Simulation summary

Ge on Si's site next to O on C's site in 4H-SiC in P63mc (4H polytype, charge +1, spin 1/2, on the hexagonal site of C and the quasi-cubic site of Si, about Cs symmetry, nucleus: Si with 4 C at 1.86 to 1.89 Å, 2.96 Å from the atom with the most spin) was studied in PBEsol on HSE06 geometries, where its Voronoi atomic spin population ρ equals 0.025 electrons. Within r2SCAN on HSE06 geometries, Y_Hf-F_O in o-HfO₂ in Pca2₁, no. 29 (charge -1, spin 1/2, on the O site with 3 Hf at a mean 2.10 Å, about C1 symmetry, nucleus: Hf with 6 O at 2.07 to 2.40 Å and 1 F at 2.16 Å, with the most spin) (remark: this charge is never the stable one; the electron may be partly the host's own) is found to have a Voronoi atomic spin population ρ of 0.265 electrons.